{"compound": "Hg2GeSiP4", "space_group": "I-4, #82", "system": "mobile holes (h⁺)", "method": "HSE06 + SOC", "highest power factor over relaxation time (with a coefficient of at least 100 microvolt per K, 300 K) [×10¹⁰ W/(m K² s)]": 10, "highest power factor over relaxation time (with a coefficient of at least 100 microvolt per K, 600 K) [×10¹⁰ W/(m K² s)]": 40}
{"compound": "Ag2BeSiTe4", "space_group": "I-4, #82", "system": "electron transport", "method": "HSE06 + SOC", "highest power factor over relaxation time (300 K) [×10¹⁰ W/(m K² s)]": 5.1, "highest power factor over relaxation time (600 K) [×10¹⁰ W/(m K² s)]": 16, "highest power factor over relaxation time (900 K) [×10¹⁰ W/(m K² s)]": 28}